Mg at the Σ11 (113)[1-10] symmetric tilt grain boundary in fcc Cu, one solute atom per 0.85 nm²
functional: DFT-r2SCAN
remark: this method missed its lab check
segregation energy from a substitutional site in bulk Cu (negative if bound) (most stable site): -0.24 eV

S at the coincidence interface of Cu(111) with Ru(0001), substituting on the most compressed Cu site, one solute atom per 0.72 nm², matched at 13:12 surface cells, rotated by 16.1°, Ru strained by -2.7% and -2.7%
functional: DFT-r2SCAN
remark: not checked against measurements; an idealized interface, with no sites tried inside the Ru
segregation energy from a substitutional site in bulk Cu (negative if bound): 0.01 eV

Sn at the Cu(111)/TiN(111) coincidence interface with Ti-terminated TiN, substituting for Cu 1.1 Å from the interface plane, one solute atom per 0.66 nm², matched at 4:3 surface cells, rotated by 30°, TiN strained by -2.4% and -2.4%
functional: DFT-r2SCAN
remark: not checked against measurements; an idealized interface, with no sites tried inside the TiN
segregation energy from a substitutional site in bulk Cu (negative if bound): -0.36 eV

In at the Cu/TaN coincidence phase boundary, (111) plane of Cu against the Ta-terminated (0001) plane of WC-type TaN, substituting on the most compressed Cu site, one solute atom per 0.66 nm², matched at 4:3 surface cells, rotated by 30°, TaN strained by -0.6% and -0.6%
functional: DFT-r2SCAN
remark: not checked against measurements; an idealized interface, with no sites tried inside the TaN
segregation energy from a substitutional site in bulk Cu (negative if bound): -0.05 eV

interfacial V in the Cu(111)/Si3N4(0001) coincidence interface (beta polymorph of Si3N4), one solute atom per 0.50 nm², matched at 9:1 surface cells, rotated by 0°, Si3N4 strained by -0.3% and -0.3%
functional: DFT-PBEsol
remark: not checked against measurements; an idealized interface, with no sites tried inside the Si3N4
segregation energy from a substitutional site in bulk Cu (negative if bound) (most stable site): -0.68 eV

Cl atom at the Cu/Ta2N coincidence interface with Cu(111) parallel to Ta-terminated trigonal Ta2N(0001), one solute atom per 0.72 nm², matched at 13:9 surface cells, rotated by 13.9°, Ta2N strained by -1.2% and -1.2%
functional: RPBE
remark: not checked against measurements; an idealized interface, with no sites tried inside the Ta2N
segregation energy from a substitutional site in bulk Cu (negative if bound) (most stable site): -0.30 eV

P at the coincidence heterointerface of Cu(111) on Si-terminated 3C-SiC(111), one solute atom per 0.72 nm², matched at 13:9 surface cells, rotated by 13.9°, SiC strained by -1.4% and -1.4%
functional: RPBE
remark: not checked against measurements; an idealized interface, with no sites tried inside the SiC
segregation energy from a substitutional site in bulk Cu (negative if bound) (most stable site): -0.82 eV